Compound & System & Method & Remark & Result \\
\hline
OH-terminated amorphous SiO2 (4.1 OH nm⁻²) & reaction O-H* + TaCl5 → O-TaCl4* + HCl, 1.45 nm² periodic slab, gas held at 10 Pa & transition-state theory on optB88-vdW//r²SCAN+rVV10 & not checked against measurements; one patch of a glass that a learned potential made; the slab has a lower form & log10 k_des (k_des in s⁻¹) for the gaseous product at 250 °C 13.0 \\
OH-terminated amorphous TiO2 (4.1 OH nm⁻²) & reaction O-H* + Ru(EtCp)2 → O-Ru(EtCp)* + EtCpH (Ru(EtCp)2 = bis(ethylcyclopentadienyl)ruthenium) at a full inhibitor layer of pyridine (bound by pyridine + H* → C5H6N*; 1.4 per nm²), 1.46 nm² periodic slab, gas held at 10 Pa & transition-state theory on r²SCAN+rVV10 & not checked against measurements; one patch of a glass that a learned potential made; the reference layer relaxed to a lower form; with estimated vibrations & log10 k_des (k_des in s⁻¹) for the gaseous product at 250 °C 10.7; log10 of the reactive uptake coefficient at 250 °C -19.2 \\
amorphous Si3N4 surface with 4.3 NH2 nm⁻² and 4.3 NH nm⁻² & reaction [C5H7O2]* + Mo(cht)(CO)3 → [C5H7O2]Mo(cht)(CO)2* + CO (Mo(cht)(CO)3 = tricarbonyl(cycloheptatriene)molybdenum) at a full inhibitor layer of acetylacetone (enol) (bound by Hacac + NH2* → C5H7O2* + NH3; 3.4 per nm²), less one molecule per cell,, 1.16 nm² periodic slab, gas held at 10 Pa & transition-state theory on optB88-vdW//r²SCAN+rVV10 & not checked against measurements; its edge-sharing tetrahedra may be unusually reactive; one patch of a glass that a learned potential made; the slab has a lower form; with estimated vibrations & log10 k_des (k_des in s⁻¹) for the gaseous product at 250 °C 13.0 \\
amorphous Al2O3 with 7.2 OH per nm² & reaction O-H* + MoO2Cl2 → O-MoO2Cl* + HCl at a full inhibitor layer of (diethylamino)trimethylsilane (bound by SiMe3(NEt2) + H* → SiC3H9* + C4H11N; 2.7 per nm²), less one molecule per cell,, 1.11 nm² cell, gas at 10 Pa & transition-state theory on r²SCAN+rVV10 & not checked against measurements; one patch of a glass that a learned potential made; the slab has a lower form; with estimated vibrations & log10 k_des (k_des in s⁻¹) for the gaseous product at 400 °C 12.8; log10 of the reactive uptake coefficient at 400 °C -4.1 \\